Simulation summary

pair of bare Ru(0001) and, as its reference, amorphous HfO<sub>2</sub> with 6.7 OH/nm², initial uptake of bis(ethylcyclopentadienyl)ruthenium after the inhibitor 3-hexyne (100 Pa; a layer with a one-molecule gap in each cell wherever it stays), precursor at 10 Pa; transition-state theory on rev-vdW-DF2//r2SCAN+rVV10 (no better than guessing on published processes) (remark: this method missed its lab check on sticking probabilities; first steps on ideal surfaces, not a film's selectivity; one patch of a glass that a learned potential made; this approach missed its lab check on selectivity; uptake on Ru(0001) is rough); log10(R_Ru(0001)/R_HfO<sub>2</sub>) for uptake at 150 °C: 9.7; log10(R_Ru(0001)/R_HfO<sub>2</sub>) for uptake at 250 °C: 7.4; log10(R_Ru(0001)/R_HfO<sub>2</sub>) for uptake at 350 °C: 6.2